First-principles data

- Ba$_{2}$PbHfO$_{6}$ [P4/mmm], substitutional fluorine impurity at the oxygen site (next to 1 Hf and 1 Pb), 1 in every 24 substituted: SevenNet-l3i5+D3(BJ) (machine-learned potential) substitution energy -1.59 eV
- D03 Fe$_{3}$Ni, neutral vacancy on the iron sublattice (next to 4 Fe and 4 Ni), 32-atom host supercell, Fe-rich regime: DFT (PBEsol) formation energy 1.61 eV
- barium carbonate [C2/m], (100) surface plane, thickness t = 6.7 Å: DFT (PBE) electron affinity 1.48 eV
- Mg$_{2}$Cd$_{2}$ZnHgO$_{6}$ [Cm]: r2SCAN meta-GGA (remark: doubtful) hole mass (harmonic mean over directions) 0.623 m_e